## orthorhombic (Pca2_1) Hf₀.₅Zr₀.₅O₂(111) ferroelectric capacitor with Ru(0001) electrodes at zero bias, 6 cation planes thick, ordered alloy, hcp Ru strained to fit the film, abrupt single-domain model, polarization counted from cubic fluorite, with W in place of the metal of the electrode's first plane at its top interface, polarized away from the top interface, at the interface that the polarization points toward
r²SCAN+rVV10 results
remark: not checked against measurements
surface density of contacts between the film's O and the electrode's Ru: 6.6 per nm²
smallest interatomic separation between film-side O and electrode-side Ru: 2.04 Å
average O(film)–Ru(electrode) contact distance: 2.09 Å
surface density of contacts between the film's Zr and the electrode's Ru: 17.7 per nm²
smallest interatomic separation between film-side Zr and electrode-side Ru: 2.95 Å
average Zr(film)–Ru(electrode) contact distance: 3.39 Å